Computed values

According to PET-MAD-S 1.6 (machine-learned potential), Os4Sb4TeS3 (P1) has a shear modulus (Hill average) of 94.08 GPa, a Young's modulus (Hill average) of 230.3 GPa, a highest zone-centre vibration of the computed cell of 405.8 cm⁻¹, an energy of mixing from OsSbTe and OsSbS in the P21/c structure of 47.88 meV/atom, a Poisson's ratio (Hill average) of 0.224 and a longitudinal speed of sound in a polycrystal of 5.072 km/s.

According to EAM (force field), Co6PdNi (P3m1) has a shear modulus (Hill average) of 59.91 GPa, a Young's modulus (Hill average) of 161.7 GPa, an elastic constant C11 of 259.5 GPa, an elastic constant C12 of 155.1 GPa, an elastic constant C13 of 118.7 GPa and an elastic constant C33 of 305.3 GPa.

At the MACE-MPA-0 (machine-learned potential) level, intermetallic Nb8NiPt3 (C2/m) shows a shear modulus (Hill average) of 48.27 GPa, a Young's modulus (Hill average) of 133.6 GPa, a highest zone-centre vibration of the computed cell of 208.9 cm⁻¹, an energy of mixing from Nb2Pt and Nb2Ni in the Fmmm structure of -3.373 meV/atom, a Poisson's ratio (Hill average) of 0.384 and a longitudinal speed of sound in a polycrystal of 4.739 km/s.

At the MACE-MPA-0 (machine-learned potential) level, Sn5Ge3Si4 (P3m1) shows a shear modulus (Hill average) of 23.13 GPa, a Young's modulus (Hill average) of 60.94 GPa, an elastic constant C11 of 82.19 GPa, an elastic constant C12 of 43.41 GPa, an elastic constant C13 of 34.59 GPa and an elastic constant C33 of 113.1 GPa.

At the MACE-MPA-0 (machine-learned potential) level, SnP2 (Pa-3) shows a shear modulus (Hill average) of 35.85 GPa, a Young's modulus (Hill average) of 88.97 GPa, an elastic constant C11 of 112.9 GPa, an elastic constant C12 of 29.36 GPa, an elastic constant C44 of 32.37 GPa and a highest zone-centre vibration of the computed cell of 432.0 cm⁻¹.

At the EAM (force field) level, intermetallic Fe2PtPd (P4/mmm) shows a shear modulus (Hill average) of 56.34 GPa, a Young's modulus (Hill average) of 153.9 GPa, an elastic constant C11 of 293.4 GPa, an elastic constant C12 of 121.0 GPa, an elastic constant C13 of 173.3 GPa and an elastic constant C33 of 207.9 GPa.

At the DFT-PBEsol level, the zinc zirconium tin oxide Zn2ZrSn3O10 (Cm) shows a shear modulus (Hill average) of 51.56 GPa, a Young's modulus (Hill average) of 138.8 GPa, a highest zone-centre vibration of the computed cell of 710.7 cm⁻¹, a Poisson's ratio (Hill average) of 0.345, a longitudinal speed of sound in a polycrystal of 6.144 km/s and a transverse speed of sound in a polycrystal of 2.986 km/s.

According to PET-MAD-S 1.6 (machine-learned potential), MgYAu2Zn2 (P-3m1) has a shear modulus (Hill average) of 34.16 GPa, a Young's modulus (Hill average) of 90.37 GPa, an elastic constant C11 of 161.4 GPa, an elastic constant C12 of 85.68 GPa, an elastic constant C13 of 49.18 GPa and an elastic constant C33 of 106.0 GPa.

At the EAM (force field) level, intermetallic TaMo6 (R-3m) shows a shear modulus (Hill average) of 115.7 GPa, a Young's modulus (Hill average) of 301.9 GPa, an elastic constant C11 of 410.5 GPa, an elastic constant C12 of 181.1 GPa, an elastic constant C13 of 184.3 GPa and an elastic constant C33 of 404.9 GPa.

According to DFT-PBEsol, Zn7MgSSe7 (Cm) has a shear modulus (Hill average) of 26.83 GPa, a Young's modulus (Hill average) of 70.62 GPa and a Poisson's ratio (Hill average) of 0.316.

At the MACE-MPA-0 (machine-learned potential) level, Lu2Y2S3O4 (Amm2) shows a shear modulus (Hill average) of 36.53 GPa, a Young's modulus (Hill average) of 96.82 GPa, a highest zone-centre vibration of the computed cell of 512.5 cm⁻¹, an energy of mixing from Y4S3O4 and Lu4S3O4 in the Amm2 structure of -5.491 meV/atom, a Poisson's ratio (Hill average) of 0.325 and a longitudinal speed of sound in a polycrystal of 4.768 km/s.

At the PET-OMat-S (machine-learned potential) level, the strontium iron nitride SrFeN2 (P21/c) shows a shear modulus (Hill average) of 28.65 GPa, a Young's modulus (Hill average) of 77.62 GPa, a Poisson's ratio (Hill average) of 0.354, a longitudinal speed of sound in a polycrystal of 5.088 km/s, a transverse speed of sound in a polycrystal of 2.416 km/s and an elastic Debye temperature of 331.8 K.

At the SevenNet-0 (machine-learned potential) level, GdSbO4 (P2/c) shows a shear modulus (Hill average) of 60.30 GPa, a Young's modulus (Hill average) of 152.8 GPa, a Poisson's ratio (Hill average) of 0.267, a longitudinal speed of sound in a polycrystal of 5.177 km/s, a transverse speed of sound in a polycrystal of 2.917 km/s and an elastic Debye temperature of 406.8 K.

According to PET-OMAD-S (machine-learned potential), intermetallic MgZrPd2 (P4/mmm) has a shear modulus (Hill average) of 23.82 GPa, a Young's modulus (Hill average) of 65.53 GPa, an elastic constant C11 of 88.71 GPa, an elastic constant C12 of 81.67 GPa, an elastic constant C13 of 86.04 GPa and an elastic constant C33 of 132.4 GPa.

According to PET-OMAD-S (machine-learned potential), Cu4AlGa2BS8 (C2) has a shear modulus (Hill average) of 38.88 GPa, a Young's modulus (Hill average) of 102.0 GPa, a highest zone-centre vibration of the computed cell of 582.5 cm⁻¹, an energy of mixing from Cu2AlGaS4 and Cu2GaBS4 in the I-4 structure of 15.83 meV/atom, a Poisson's ratio (Hill average) of 0.312 and a longitudinal speed of sound in a polycrystal of 5.822 km/s.

At the DFT-PBEsol level, B3AlNAs3 (Amm2) shows a shear modulus (Hill average) of 101.3 GPa, a Young's modulus (Hill average) of 244.2 GPa, a highest zone-centre vibration of the computed cell of 755.5 cm⁻¹, a Poisson's ratio (Hill average) of 0.205, a longitudinal speed of sound in a polycrystal of 7.618 km/s and a transverse speed of sound in a polycrystal of 4.641 km/s.

At the PET-OMAD-S (machine-learned potential) level, Ga6Cd3Zn2LiBa3 (C2) shows a shear modulus (Hill average) of 21.36 GPa, a Young's modulus (Hill average) of 54.71 GPa, a highest zone-centre vibration of the computed cell of 322.5 cm⁻¹, an energy of mixing from BaZnCdGa2 and BaLiCdGa2 in the Imm2 structure of -0.747 meV/atom, a Poisson's ratio (Hill average) of 0.281 and a longitudinal speed of sound in a polycrystal of 3.342 km/s.

According to MACE-MPA-0 (machine-learned potential), BaN3Br (P21/m) has a shear modulus (Hill average) of 19.91 GPa, a Young's modulus (Hill average) of 51.07 GPa, a highest zone-centre vibration of the computed cell of 2198 cm⁻¹, a Poisson's ratio (Hill average) of 0.283, a longitudinal speed of sound in a polycrystal of 4.055 km/s and a transverse speed of sound in a polycrystal of 2.232 km/s.

At the r2SCAN+D3(BJ) level, BiSb3S2Se4 (Pm) shows a shear modulus (Hill average) of 15.26 GPa, a Young's modulus (Hill average) of 37.99 GPa, an energy of mixing from Sb2SSe2 and Bi2SSe2 in the R3m structure of -0.832 meV/atom and a Poisson's ratio (Hill average) of 0.245.

According to DFT-PBEsol, Ti3RhIr8 (P2/m) has a shear modulus (Hill average) of 179.2 GPa, a Young's modulus (Hill average) of 452.9 GPa, a highest zone-centre vibration of the computed cell of 264.1 cm⁻¹, a Poisson's ratio (Hill average) of 0.264, a longitudinal speed of sound in a polycrystal of 5.633 km/s and a transverse speed of sound in a polycrystal of 3.192 km/s.

According to PET-OMAD-S (machine-learned potential), YSc4 (I4/mmm) has a shear modulus (Hill average) of 25.09 GPa, a Young's modulus (Hill average) of 63.91 GPa, an elastic constant C11 of 84.22 GPa, an elastic constant C12 of 20.74 GPa, an elastic constant C13 of 35.86 GPa and an elastic constant C33 of 69.75 GPa.

According to SevenNet-l3i5 (machine-learned potential), the scandium niobium silicide Sc2NbSi2 (P4/mbm) has a shear modulus (Hill average) of 59.57 GPa, a Young's modulus (Hill average) of 154.2 GPa, an elastic constant C11 of 224.0 GPa, an elastic constant C12 of 107.0 GPa, an elastic constant C13 of 85.71 GPa and an elastic constant C33 of 149.8 GPa.

At the EAM (force field) level, intermetallic Ni6Co3Cu2Al (Immm) shows a shear modulus (Hill average) of 63.36 GPa, a Young's modulus (Hill average) of 166.8 GPa, a highest zone-centre vibration of the computed cell of 332.8 cm⁻¹, an energy of mixing from Ni6Cu5Al and Ni6Co5Al in the Immm structure of 6.997 meV/atom, a Poisson's ratio (Hill average) of 0.316 and a longitudinal speed of sound in a polycrystal of 5.346 km/s.

According to DFT-PBEsol, the molybdenum indium sulfide Mo3InS3 (P63/m) has a shear modulus (Hill average) of 23.70 GPa, a Young's modulus (Hill average) of 60.04 GPa, an elastic constant C11 of 36.09 GPa, an elastic constant C12 of 17.36 GPa, an elastic constant C13 of 27.46 GPa and an elastic constant C33 of 315.0 GPa.

At the PET-OMat-S (machine-learned potential) level, intermetallic Zr5RhZn4 (P4/mmm) shows a shear modulus (Hill average) of 32.81 GPa, a Young's modulus (Hill average) of 89.67 GPa, an elastic constant C11 of 139.7 GPa, an elastic constant C12 of 104.5 GPa, an elastic constant C13 of 95.18 GPa and an elastic constant C33 of 138.6 GPa.

At the MACE-MPA-0 (machine-learned potential) level, intermetallic Mn4Co8ZnIn3 (Pm-3m) shows a shear modulus (Hill average) of 65.49 GPa, a Young's modulus (Hill average) of 170.5 GPa, a highest zone-centre vibration of the computed cell of 259.5 cm⁻¹, an energy of mixing from MnCo2Zn and MnCo2In in the Fm-3m structure of 10.91 meV/atom, a Poisson's ratio (Hill average) of 0.301 and a longitudinal speed of sound in a polycrystal of 5.161 km/s.

According to MACE-MPA-0 (machine-learned potential), intermetallic NbCo3Al2 (P4/mmm) has a shear modulus (Hill average) of 93.06 GPa, a Young's modulus (Hill average) of 239.8 GPa, an elastic constant C11 of 290.4 GPa, an elastic constant C12 of 120.0 GPa, an elastic constant C13 of 144.6 GPa and an elastic constant C33 of 303.4 GPa.

At the DFT-PBEsol level, SrIn2Ge2O8 (P-3) shows a shear modulus (Hill average) of 17.86 GPa, a Young's modulus (Hill average) of 49.83 GPa, an elastic constant C11 of 113.0 GPa, an elastic constant C12 of 66.74 GPa, an elastic constant C13 of 60.74 GPa and an elastic constant C33 of 107.6 GPa.

At the PET-OMat-S (machine-learned potential) level, intermetallic Sc3Hf2ZrIr6 (Cmmm) shows a shear modulus (Hill average) of 67.03 GPa, a Young's modulus (Hill average) of 177.5 GPa, a highest zone-centre vibration of the computed cell of 272.1 cm⁻¹, an energy of mixing from ScHfIr2 and ScZrIr2 in the P4/mmm structure of 1.862 meV/atom, a Poisson's ratio (Hill average) of 0.324 and a longitudinal speed of sound in a polycrystal of 4.314 km/s.

According to PET-OMAD-S (machine-learned potential), Ta3W2Ru (P4/mmm) has a shear modulus (Hill average) of 84.51 GPa, a Young's modulus (Hill average) of 227.1 GPa, an elastic constant C11 of 357.6 GPa, an elastic constant C12 of 199.3 GPa, an elastic constant C13 of 172.5 GPa and an elastic constant C33 of 373.6 GPa.

At the DFT-r2SCAN level, CuLiMgSiSTe3 (P1) shows a shear modulus (Hill average) of 19.31 GPa, a Young's modulus (Hill average) of 50.50 GPa, a highest zone-centre vibration of the computed cell of 443.4 cm⁻¹, a Poisson's ratio (Hill average) of 0.308, a longitudinal speed of sound in a polycrystal of 4.042 km/s and a transverse speed of sound in a polycrystal of 2.130 km/s.

At the SevenNet-l3i5 (machine-learned potential) level, intermetallic TiCoNi4Al4 (Cm) shows a shear modulus (Hill average) of 40.69 GPa, a Young's modulus (Hill average) of 112.6 GPa, a Poisson's ratio (Hill average) of 0.384, a longitudinal speed of sound in a polycrystal of 5.926 km/s, a transverse speed of sound in a polycrystal of 2.575 km/s and an elastic Debye temperature of 376.5 K.